| crystal | space group | case | theory | remark | result |
|---|---|---|---|---|---|
| MoWO5 | I4mm | at 3 GPa | revPBE | - | density of electronic states g(E) within roughly 0.2 eV on either side of the Fermi level 0.393 states/eV per atom |
| Y2RuAlO6 | Fm-3m | - | GGA-PBE | - | density of electronic states g(E) within roughly 0.2 eV on either side of the Fermi level 0.327 states/eV per atom; degree of spin polarisation around EF -49.32 %; highest spin moment of any atom 0.507 μB |
| titanium mononitride | - | - | WC | - | density of electronic states g(E) within roughly 0.2 eV on either side of the Fermi level 0.420 states/eV per atom; ⟨vF⟩ 7.110 10⁵ m/s |
| Ni₂NH | No. 115 | fixed Ni₂NF cell | GGA-PBEsol | - | density of electronic states g(E) within roughly 0.2 eV on either side of the Fermi level 0.430 states/eV per atom; ⟨vF⟩ 1.954 10⁵ m/s |
| CsCl-type TiRu | - | - | GGA-PBE | - | density of electronic states g(E) within roughly 0.2 eV on either side of the Fermi level 0.254 states/eV per atom; ⟨vF⟩ 7.060 10⁵ m/s |
| Pt₅PdGe₂Si | No. 38 | +1.5% strain applied along the [010] axis | GGA-PBEsol | - | density of electronic states g(E) within roughly 0.2 eV on either side of the Fermi level 0.217 states/eV per atom; elastic strain energy 1.283 meV atom⁻¹; stress along the uniaxial loading direction (positive for tension) 1.806 GPa |
| Ti₂CSn MAX phase | - | shear strain of +1.5% between the [11-20] and [1-100] directions | GGA-PBEsol | doubtful: the k-mesh, or the interpolation on it, may be too coarse | density of electronic states g(E) within roughly 0.2 eV on either side of the Fermi level 0.472 states/eV per atom |
| β-dimolybdenum nitride | - | - | GGA-PBE | - | density of electronic states g(E) within roughly 0.2 eV on either side of the Fermi level 0.675 states/eV per atom |
| PbSnNF | - | nanosheet, both in-plane lattice constants changed by -1.2% | WC | doubtful: it relaxed to a cell whose proportions differ from the given one's by over 8% | density of electronic states g(E) within roughly 0.2 eV on either side of the Fermi level 0.491 states/eV per atom; elastic strain energy 1.671 meV atom⁻¹; mean in-plane stress (σxx + σyy)/2 (negative in compression) -0.619 N/m |
| TiAl₂ | No. 65 | +2.4% strain applied along the [100] axis | GGA-PBE | - | density of electronic states g(E) within roughly 0.2 eV on either side of the Fermi level 0.474 states/eV per atom; elastic strain energy 4.696 meV atom⁻¹; stress along the uniaxial loading direction (positive for tension) 3.954 GPa |
| TiNbRu₄IrAl₃ | No. 38 | (100) plane strained biaxially by -0.75% | vdW-DF-cx | doubtful | density of electronic states g(E) within roughly 0.2 eV on either side of the Fermi level 0.395 states/eV per atom |
| rutile ruthenium oxide | - | - | WC | - | density of electronic states g(E) within roughly 0.2 eV on either side of the Fermi level 0.573 states/eV per atom |
| CdGePAs | R3m | +4.5% shear strain between [11-20] and [0001] | GGA-PBEsol | - | density of electronic states g(E) within roughly 0.2 eV on either side of the Fermi level 0.199 states/eV per atom; elastic strain energy 3.406 meV atom⁻¹; τ_shear 0.996 GPa |
| D022-ordered Ni₃Cr | - | - | GGA-PBEsol | not the ground state | density of electronic states g(E) within roughly 0.2 eV on either side of the Fermi level 0.956 states/eV per atom; ⟨vF⟩ 2.451 10⁵ m/s; degree of spin polarisation around EF 36.84 %; highest spin moment of any atom 1.237 μB |
| TaWN2 | Pmm2 | - | r²SCAN | - | density of electronic states g(E) within roughly 0.2 eV on either side of the Fermi level 0.384 states/eV per atom; ⟨vF⟩ 5.146 10⁵ m/s |
| cubic perovskite BaNbO₃ | No. 221 | - | GGA-PBE | - | density of electronic states g(E) within roughly 0.2 eV on either side of the Fermi level 0.263 states/eV per atom; Hill-averaged shear modulus GH 92.85 GPa; E_VRH 235.4 GPa; stiffness matrix element C11 315.4 GPa; stiffness matrix element C12 95.36 GPa; stiffness matrix element C44 82.88 GPa |
| TiSi | Cmmm | +1.5% biaxial strain in the (001) plane | LDA | - | density of electronic states g(E) within roughly 0.2 eV on either side of the Fermi level 0.574 states/eV per atom; mean biaxial stress (tension positive) 2.824 GPa |
| BiVC₂ | No. 156 | - | GGA-PBE | - | density of electronic states g(E) within roughly 0.2 eV on either side of the Fermi level 0.478 states/eV per atom |
| Ti₃NbSi₂Ge₂ | No. 47 | - | r2SCAN+rVV10 | - | density of electronic states g(E) within roughly 0.2 eV on either side of the Fermi level 0.530 states/eV per atom |
| Cu₃Zn₃P₄ | No. 215 | - | GGA-PBE | - | density of electronic states g(E) within roughly 0.2 eV on either side of the Fermi level 0.396 states/eV per atom |
| MnFeCoNi₅ | No. 25 | - | revPBE | - | density of electronic states g(E) within roughly 0.2 eV on either side of the Fermi level 0.739 states/eV per atom; degree of spin polarisation around EF -14.28 %; highest spin moment of any atom 3.123 μB |
| TiCrTe2 | P-3m1 | - | GGA-PBEsol | - | density of electronic states g(E) within roughly 0.2 eV on either side of the Fermi level 0.649 states/eV per atom; ⟨vF⟩ 2.541 10⁵ m/s; degree of spin polarisation around EF -0.06 %; highest spin moment of any atom 3.598 μB |
| molybdenum tetraboride | No. 71 | (001) plane strained biaxially by +1% | r²SCAN | - | density of electronic states g(E) within roughly 0.2 eV on either side of the Fermi level 0.080 states/eV per atom |
| Cu₂CdHfO₄ | No. 99 | - | GGA-PBE | - | density of electronic states g(E) within roughly 0.2 eV on either side of the Fermi level 0.200 states/eV per atom |
| CdPbO2 | P4/mmm | - | LDA | - | density of electronic states g(E) within roughly 0.2 eV on either side of the Fermi level 0.099 states/eV per atom |
| BaSc2SnO6 | P4/mmm | - | GGA-PBEsol | - | density of electronic states g(E) within roughly 0.2 eV on either side of the Fermi level 0.693 states/eV per atom |
| Bi2RuAlO6 | R-3 | - | TPSS | - | density of electronic states g(E) within roughly 0.2 eV on either side of the Fermi level 0.424 states/eV per atom; degree of spin polarisation around EF -96.04 %; highest spin moment of any atom 0.723 μB |
| GaAlCO | No. 156 | P = 10 GPa | GGA-PBEsol | doubtful: the average over energy may be far from the value at the Fermi level itself, and can even change the other way | density of electronic states g(E) within roughly 0.2 eV on either side of the Fermi level 0.114 states/eV per atom |
| AuCuSn₈ | No. 21 | -1% strain applied along the [010] axis | GGA-PBE | - | density of electronic states g(E) within roughly 0.2 eV on either side of the Fermi level 0.435 states/eV per atom |
| ordered Hf₀.₂₅Zr₀.₇₅C | No. 123 | (001) plane strained biaxially by -0.5% | GGA-PBE | - | density of electronic states g(E) within roughly 0.2 eV on either side of the Fermi level 0.142 states/eV per atom |
| YZnIn | Imma | +1.5% uniaxial strain along [010] | revPBE | - | density of electronic states g(E) within roughly 0.2 eV on either side of the Fermi level 0.809 states/eV per atom; elastic strain energy 1.255 meV atom⁻¹; stress along the uniaxial loading direction (positive for tension) 1.335 GPa |
| anti-CdI2-type Ti2O | P-3m1 | - | GGA-PBE | - | density of electronic states g(E) within roughly 0.2 eV on either side of the Fermi level 0.372 states/eV per atom |